Simulation summary

hydroxylated α-Al₂O₃(0001) (15.3 bridging OH per nm²) with adsorbed CH₄, associative (non-dissociative) adsorption at 0.73 nm⁻² by RPBE-D3//r²SCAN+rVV10 (remark: not checked against measurements) -> adsorption energy E_ads (negative = exothermic) -0.20 eV
SiH₂Cl₂ on Ge(100)(2×1) with a single OH and a single H on each dimer, the OH groups aligned on one side of the row, associative (non-dissociative) adsorption at 0.78 nm⁻² by RPBE-D3//r²SCAN+rVV10 (remark: not checked against measurements; at best metastable, as a reacted form is lower in r2SCAN+rVV10) -> adsorption energy E_ads (negative = exothermic) -0.36 eV
H₂O₂ on θ = 0.25 ML O (fcc hollows, 2×2) on Ir(111), associative (non-dissociative) adsorption at 0.98 nm⁻² by r²SCAN+rVV10 (remark: not checked against measurements; at best metastable, as a reacted form is lower in r2SCAN+rVV10) -> adsorption energy E_ads (negative = exothermic) -1.01 eV
GaMe2Cl adsorbed on α-cristobalite SiO2(101) with 4.9 single silanols per nm², associative (non-dissociative) adsorption at 0.61 nm⁻² by rev-vdW-DF2//r²SCAN+rVV10 (remark: the same calculation in r2SCAN+rVV10 missed its lab check; counts from the monomer, though the vapour can be largely dimers) -> adsorption energy E_ads (negative = exothermic) -0.98 eV
CO adsorbed on chlorinated m-HfO₂(-111) (2.3 nm⁻² terminal Cl, 6.9 nm⁻² bridging Cl), associative (non-dissociative) adsorption at 0.76 nm⁻² by HSE06-D3//r²SCAN+rVV10 (remark: not checked against measurements) -> adsorption energy E_ads (negative = exothermic) -0.19 eV
sulfur adatom on unpassivated Si(100) with dimers buckled in a p(2×2) pattern, surface coverage 0.85 /nm² by rev-vdW-DF2//r²SCAN+rVV10 (remark: the same calculation in r2SCAN+rVV10 missed its lab check) -> adsorption energy E_ads (negative = exothermic) -4.81 eV
MoCl₄ on B-precovered Mo(110) (23.2 B/nm²), surface cell area 1.12 nm² by RPBE//rev-vdW-DF2 (remark: the same calculation in rev-vdW-DF2 missed its lab check on clean surfaces; an adsorbed state may be short-lived) -> E_ads (negative if bound) -2.03 eV
SF₆ on Ru(0001) bearing a (2×2) quarter layer of O at hcp sites, associative (non-dissociative) adsorption at 0.99 nm⁻² by rev-vdW-DF2 (remark: not checked against measurements; at best metastable, as a reacted form is lower in r2SCAN+rVV10) -> adsorption energy E_ads (negative = exothermic) -0.25 eV
SiH3(NEt2) adsorbed on bare TiN(100), associative (non-dissociative) adsorption at 0.86 nm⁻² by r²SCAN+rVV10 (remark: this method missed its lab check) -> adsorption energy E_ads (negative = exothermic) -1.91 eV
AlMe2Cl adsorbed on fluorinated anatase TiO2(101), with 5.2 terminal F and 5.2 bridging F per nm², coverage 0.86 per nm², intact by HSE06-D3//r²SCAN+rVV10 (remark: not checked against measurements; counts from the monomer, though the vapour can be largely dimers; a bond of the surface opens) -> adsorption energy E_ads (negative = exothermic) -0.81 eV
adsorbed GeH₄ on 4H-SiC(0001):OH with every surface Si site bearing one OH, associative (non-dissociative) adsorption at 1.02 nm⁻² by RPBE-D3//r²SCAN+rVV10 (remark: not checked against measurements; an idealized termination) -> adsorption energy E_ads (negative = exothermic) -0.20 eV
1,3-butadiene adsorbed on bare Cu(111), associative (non-dissociative) adsorption at 1.14 nm⁻² by vdW-DF2 (remark: the same calculation in r2SCAN+rVV10 missed its lab check) -> adsorption energy E_ads (negative = exothermic) -0.38 eV